| Formula | Space group | System | Method | Remark | Formation energy with Fermi level at valence band top (charge +4) [eV] | Formation energy with Fermi level at valence band top (charge +3) [eV] | Formation energy with Fermi level at valence band top (charge +2) [eV] |
|---|---|---|---|---|---|---|---|
| cubic indium nitride | F-43m, no. 216 | indium-on-nitrogen antisite defect, μi fixed by the host's decomposition phases | r2SCAN with HSE06 band edges | further charges may be stable | 0.74 | 1.12 | 1.54 |